TM predicts that ClGa (Cmcm, No. 63) (-0.8% uniaxial strain along [001]) has a theoretical smallest valence-to-conduction band gap at the same k-point of 0.593 eV.
r2SCAN meta-GGA predicts that DyGeMn2Si (I4mm, No. 107) has a magnetic moment of 1.85 μB/atom.
DFT (PBEsol) gives FeB2 (P6/mmm) a DOS within ~0.2 eV of E_F of 0.649 states/eV per atom, a Fermi velocity averaged over the Fermi surface of 3.334 10⁵ m/s, a spin polarization around the Fermi energy of -47.17 % and a maximum spin magnetic moment on a single atom of 0.621 μ_B.
DFT (PBEsol) predicts that AgCdCsSe2 (Cmme, No. 67) has a mean atomic volume of 29.8 Å³/atom.
HSE06 hybrid DFT gives AlInP2 (P-4m2, No. 115) (at 0.5 GPa) a mean atomic volume of 22.8 Å³/atom.
HSE06 hybrid DFT gives TiNbSi3C5 (P3m1) a mean atomic volume of 11.6 Å³/atom.
r2SCAN meta-GGA gives Br4KNaTl2 (Cmmm, No. 65) (remark: doubtful) an electron effective mass m* of 0.34 m0.
HSE06 hybrid DFT gives ReV (Pm-3m, No. 221) a ΔH_f of -0.54 eV/atom.
evGW0@r2SCAN gives Zn4As2IBr (I-4) a theoretical band gap of 2.47 eV.
HSE06+BSE gives C4CuGaN4 (P-43m, No. 215) an E_b^exc of the direct-exciton ground state of 1.721 eV, a lowest dipole-allowed exciton energy of 3.150 eV and a n at 589 nm including e–h interaction of 1.890.
HSE06 hybrid DFT gives LiNaSe4SiZn (Pc, No. 7) a theoretical band gap of 3.37 eV.
RPA@r2SCAN gives Cl2HK3 (P-3m1, No. 164) a ΔH_f of -1.59 eV/atom.